YSn3Sb4 in Pm-3m, no. 221 | DFT (PBEsol) (remark: doubtful: the cell and its end members may not have kept one structure) | energy of mixing ΔE_mix (reference states: SnSb and YSb, both in space group Fm-3m) 97.99 meV/atom